Simulation summary

Within GGA-PBEsol, rhombohedral Ba$_4$O$_3$ (R$\bar{3}$m, #166) (partner: Ni(111)) is found to have a W$_{ad}$ on Ni(111) (PBEsol) of 2.40 J m-2.